Simulation summary

Crystal; Symmetry; System; Theory; Remark; Energy per atom referenced to the Cm-ordered phase with 54% unlike pairs [meV atom⁻¹]
Zn2CdHg2Se2Te3; P1; P1 configuration, 54% heteroatomic pairs; r²SCAN; doubtful: it includes the strain energy of another functional's geometry; 0.625